{"compound": "LaCu4Al", "space_group": "Cmmm", "method": "BEEF-vdW", "formation energy [eV/atom]": -0.29}
{"compound": "GaP, doped with 10^17.1 cm⁻³ Be, grown at 1000 °C with anion share 0.69", "method": "Our DFT code (r²SCAN)", "log10 of the holes per cm³": 17.07, "log10 of the compensating charge per cm³": 13.23, "supersaturation [eV]": -1.22}
{"compound": "SnSe (dopant: Ag, doping density: 10^18.5/cm³, growth: 700 °C at anion share 1)", "method": "Our DFT code (r²SCAN)", "log10 of the holes per cm³": 20.40, "log10 of the compensating charge per cm³": 15.65, "supersaturation [eV]": -0.343}
{"compound": "Pt2BaLi2", "space_group": "I4/mmm", "method": "r²SCAN", "volume [Å³/atom]": 20.8}
{"compound": "BaLiPO4", "space_group": "P6_3", "method": "TASK", "calculated excess of the least direct gap over the band gap in TASK [eV]": 0.15}
{"compound": "Si, doped with 10^19.6 cm⁻³ Ga, grown at 1200 °C", "method": "VASP (PBEsol with hybrid band edges)", "log10 of the holes per cm³": 19.60, "acceptor level [eV]": 0.0431, "supersaturation [eV]": -0.240}
{"compound": "OsYSi (001)", "space_group": "P4/nmm", "method": "r²SCAN", "surface energy [J/m2]": 0.78}
{"compound": "NdTe2Se", "space_group": "Cmcm", "method": "optB86b-vdW", "formation energy [eV/atom]": -1.18}
{"compound": "rhombohedral KNbO3", "space_group": "R3m", "method": "r²SCAN", "magnetic moment [μB/atom]": 0.00}
{"compound": "TlCl3", "space_group": "P-62c", "method": "r²SCAN+rVV10", "formation energy [eV/atom]": -0.89, "experiment": "TlCl3 (C2/m): formation enthalpy = -315.1 kJ/mol, or -0.8164 eV/atom (298.15 K)"}
{"compound": "N2 on the (001) surface of NaF", "method": "VASP (PBE-D3)", "binding energy [eV]": 0.0822}
{"compound": "CuI (dopant: Li, doping density: 10^15/cm³, growth: 200 °C at anion share 1)", "method": "VASP (PBEsol with hybrid band edges)", "log10 of the holes per cm³": 19.03, "acceptor level [eV]": 0.150, "log10 of the compensating charge per cm³": 16.09, "log10 of the solubility per cm³": 21.17, "supersaturation [eV]": -0.579}
{"compound": "AuAgLa2", "space_group": "Fm-3m", "method": "PBE", "volume [Å³/atom]": 27.5}
{"compound": "B2 TcTi (100)", "method": "PBE", "surface energy [J/m2]": 2.63}
{"compound": "RhTe4", "space_group": "P21/c", "method": "r²SCAN", "density [g/cm³]": 7.13, "energy above competing phases [meV/atom]": 45, "cohesive energy [eV/atom]": 3.15, "states at Fermi level [per eV per atom]": 0.30}
{"compound": "Pu3Ni2B2N3", "space_group": "I4/mmm", "method": "r²SCAN", "volume [Å³/atom]": 12.4}
{"compound": "Cd2GeO4", "space_group": "Cmcm", "system": "(010) surface", "method": "r²SCAN", "semilocal ionisation energy [eV]": 7.72, "semilocal electron affinity [eV]": 6.20}
{"compound": "ReTaO6 (101)", "space_group": "C2", "method": "r²SCAN+rVV10", "remark": "may be polar", "surface energy [J/m2]": 1.23}
{"compound": "Y2BrF5", "space_group": "P2_1/c", "method": "r²SCAN", "magnetic moment [μB/atom]": 0.00}
{"compound": "AcN", "space_group": "P6_3mc", "method": "r²SCAN+rVV10", "magnetic moment [μB/atom]": 0.00}
{"compound": "Ge3SiO8", "space_group": "P21/c", "system": "gap: HSE06, wavelength: 589, thickness: 500", "method": "r²SCAN with independent particles and HSE06's gap, where absorption reaches 1 per μm", "remark": "0.86 eV above the gap", "photon energy at which absorption reaches 1 per μm [eV]": 5.30}
{"compound": "Cu(111) at +2% strain, 400 °C, 100 Pa", "method": "RPBE", "lowest exchange energy with the second layer [eV]": 0.00, "barrier of O + H [eV]": 1.05}
{"compound": "Ga5AlB6O18", "space_group": "P-3", "method": "r²SCAN", "bulk modulus [GPa]": 217}
{"compound": "TaMo (B2) at Mo richness 0.5", "method": "PBE", "mean work function [eV]": 4.24}
{"compound": "SrNi3Zn2", "space_group": "P6/mmm", "method": "r²SCAN", "formation energy [eV/atom]": -0.18}
{"compound": "Ba dopant in Al6Ga30N36", "method": "VASP (PBE+U)", "level above the valence edge [eV]": 1.322, "barrier to hole capture [eV]": 0.434, "DLTS peak temperature [K]": 675, "radiative electron capture coefficient [10⁻¹³ cm³/s]": 0.105}
{"compound": "Ba3Sc2O5S", "space_group": "P4/mmm", "method": "r²SCAN", "magnetic moment [μB/atom]": 0.00}
{"compound": "Ge2O3Cl2", "space_group": "P321", "method": "r²SCAN", "density [g/cm³]": 2.39, "energy above competing phases [meV/atom]": 62, "cohesive energy [eV/atom]": 4.20}
{"compound": "Tc2ThB2", "space_group": "Fddd", "method": "r²SCAN", "formation energy [eV/atom]": -0.41}
{"compound": "Ca dopant in GaN", "method": "VASP (PBE)", "level above the valence edge [eV]": 0.3835, "barrier to hole capture [eV]": 0.0500, "DLTS peak temperature [K]": 171, "radiative electron capture coefficient [10⁻¹³ cm³/s]": 1.55}
{"compound": "CdTe, doped with 10^17 cm⁻³ P and 10^17.5 cm⁻³ S, grown at 900 °C with anion share 0.1", "method": "VASP (PBEsol)", "remark": "in holes, at the solubility limit", "log10 of the doping limit per cm³": 19.65}
{"compound": "SnCsI3", "space_group": "Cmcm", "system": "H in an interstitial position (H(i))", "method": "the study of a defect in DD-RSH-CAM (on r²SCAN+rVV10's structures)", "defect's donor level by DD-RSH-CAM, below the conduction-band bottom [eV]": 1.35, "defect's acceptor level by DD-RSH-CAM, above the valence-band top [eV]": 1.20, "defect's deepest level by DD-RSH-CAM, from the nearer band edge [eV]": 1.20}